According to LAK on r2SCAN geometries, an O atom (bonded to 2 Ga and 1 Zn; 3.58 Å from the defect) at an O vacancy holding two H (charge +2; as one H on metal and a hydroxyl; the missing O was bonded to 2 Ga and 1 Zn; nearest metals Ga at 1.7 Å, Ga at 1.9 Å, In at 4.0 Å, Ga at 4.0 Å and Zn at 4.2 Å) in amorphous InGaZnO4 of low density (5.24 g/cm³) (remark: such values missed their lab check; a learned potential made the glass) has a ¹⁷O NMR quadrupolar coupling parameter C_Q of 4.54 MHz.